Simulation summary

cubic Mg7TiH16 in Fm-3m, #225, neutral Ti interstitial (Ti(i)), 24 atoms per supercell
functional: rMS-RPBEl
electronic DOS in a window of about ±0.4 eV centered on the Fermi energy: 0.133 states/eV per atom
total magnetic moment per cell: 1.032 Bohr magnetons
largest local spin magnetic moment μ_spin: 0.628 Bohr magnetons

tetragonal Co2HfSi2 in I4/mmm, #139, Co-site Mn (Mn(Co)), site fraction 1/10
functional: r2SCAN
substitution energy: 0.90 eV

V5GaAl2, thin film exposing the (100) face, thickness ≈ 9 Å, indexed as {110} in the underlying tetragonal cell, In substituted for the outermost Al
functional: PBEsol
work function φ: 4.48 eV

trigonal RuNi(11-20) slab in P3m1, #156, 6.6 Å thick film
functional: PBEsol
calculated band-gap energy: 0.00 eV

GaAs, Ga-site In (In(Ga)), site fraction 1/27
functional: SevenNet-l3i5+D3(BJ) (machine-learned potential)
substitution energy: 0.38 eV

monoclinic K2CdCl4(100) slab in C2/m, #12, 5.7 Å thick film
functional: HISS
electron affinity: 1.59 eV

monoclinic Si2CN4 in Pc, #7, Si-site Cr (Cr(Si)), site fraction 1/8
functional: SCAN
remark: doubtful: it includes the strain energy of another functional's geometry
substitution energy: 2.68 eV

tetragonal ordered CoGa0.75Al0.25(110) slab in P4/mmm, #123, 8.0 Å thick film
functional: LDA
remark: doubtful: it includes the strain energy of another functional's geometry
surface energy: 2.16 J/m^2

In3GaP2As2 in P-4m2, neutral Ga-on-As antisite (site 3 of 3), 32-atom cell, from the pure elements
functional: MACE-MPA-0 (machine-learned potential)
energy of formation: 1.07 eV

monoclinic WAs2 in C2/m, #12, W-site Hf (Hf(W)), site fraction 1/12
functional: PBEsol
electronic DOS in a window of about ±0.4 eV centered on the Fermi energy: 0.404 states/eV per atom

Co6Ni7Cu in P3m1
functional: PET-OMat-S (machine-learned potential)
bulk modulus B_0: 181 GPa

RuRh2Co in P4/mmm
functional: r2SCAN
remark: doubtful
elastic stiffness constant C44: 181.2 GPa
polycrystalline Poisson's ratio ν (Hill average): 0.253
polycrystalline longitudinal sound velocity: 6.281 km/s
isotropic aggregate V_S: 3.612 km/s
Debye temperature from elastic constants: 506.1 K

trigonal LaZnIn in P31m, #157, Zn-site Al (Al(Zn)) (next to 3 In and 6 La), site fraction 1/9
functional: PBEsol
electronic DOS in a window of about ±0.4 eV centered on the Fermi energy: 0.687 states/eV per atom

Rb2NaIrCl6 in P-3m1, (11-20) surface, 14.0 Å film
functional: HSE06
electron affinity: 2.94 eV

TaMoB, thin film exposing the (001) face, slab thickness of about 8 Å, indexed in the ordered cell, Mo atoms nearest the surface replaced with Ni
functional: PBEsol
electronic DOS in a window of about ±0.2 eV centered on the Fermi energy: 0.851 states/eV per atom

wurtzite-derived ZnSiN2, Zn-site In (In(Zn)), site fraction 1/8
functional: r2SCAN
cell parameter a: 5.266 Å
cell length b: 6.336 Å
length of lattice vector c: 5.079 Å
mean dopant–neighbour distance over the 4 closest atoms: 2.216 Å
relative change in volume per atom: 3.069 %

monoclinic HfZrS2Te2 in Cm, #8
functional: rVV10
electronic DOS in a window of about ±0.2 eV centered on the Fermi energy: 0.128 states/eV per atom
G_H: 18.62 GPa
aggregate Young's modulus Y (VRH): 46.63 GPa
polycrystalline Poisson's ratio ν (Hill average): 0.252

BeIn2SiN4 in I-42m
functional: DD-RSH-CAM
calculated band-gap energy: 2.86 eV

orthorhombic ordered Zr0.75Ti0.25N in Cmmm, #65, neutral N vacancy (V(N)) (next to 1 Ti and 5 Zr), 32 atoms per supercell
functional: r2SCAN
mean outward relaxation of the nearest neighbours around the defect: 0.048 Å
maximum atomic displacement in the host lattice: 0.108 Å

monoclinic ZnMoO4, Mo-site Si (Si(Mo)), site fraction 1/4
functional: HSE06
cell parameter a: 4.669 Å
cell length b: 5.724 Å
length of lattice vector c: 4.839 Å
mean dopant–neighbour distance over the 4 closest atoms: 1.765 Å
relative change in volume per atom: -2.177 %

TiCoGe2 in P4/nmm, (100) surface, 9.2 Å film
functional: optPBE-vdW
electronic DOS in a window of about ±0.2 eV centered on the Fermi energy: 0.634 states/eV per atom

monoclinic MgGa2Se3Te in C2, #5
functional: TASK
effective mass of electrons: 0.37 mₑ

tetragonal Ba4RhAu in P4/mmm, #123
functional: r2SCAN-L
remark: doubtful: it includes the strain energy of another functional's geometry
ΔH_f: -0.38 eV atom⁻¹

monoclinic Rb2SrZn2S4 in C2/m, #12
functional: PBEsol
effective mass of electrons: 0.27 mₑ

monoclinic Mg2BN2Br(001) slab in C2/c, #15, 12.2 Å thick film
functional: HSE06
electron affinity: 2.40 eV

orthorhombic Ta2WGe6 in C222, #21
functional: PBEsol
Debye temperature from elastic constants: 422.5 K

monoclinic Cd3SbClI2 in Pm, #6, I-site Se (Se(I)) (2-fold site), site fraction 1/8
functional: r2SCAN
remark: doubtful
substitution energy: 1.22 eV

rhombohedral RhPt2Sn4(10-11) slab in R-3m, #166, 10.9 Å thick film
functional: r2SCAN+SOC
work function φ: 4.38 eV

CaFeC, thin film exposing the (100) face, film thickness ~12 Å, plane indexed on the ordered lattice
functional: LDA
calculated band-gap energy: 0.00 eV

rhombohedral Al2B4N5P in R3, #146, two-dimensional (2D) nanosheet, 1L
functional: PET-MAD-S 1.6+D3(BJ) (machine-learned potential)
ΔH_f: -0.84 eV atom⁻¹

hexagonal GdAgSi in P-62m, #189
functional: HSE06
electronic DOS in a window of about ±0.2 eV centered on the Fermi energy: 0.107 states/eV per atom
spin polarisation near the Fermi level: 7.90 %
largest local spin magnetic moment μ_spin: 7.084 Bohr magnetons

orthorhombic Ru2Cu7PtAl4 in Amm2, #38
functional: HSE06
remark: doubtful: it includes the strain energy of another functional's geometry
ΔH_f: -0.01 eV atom⁻¹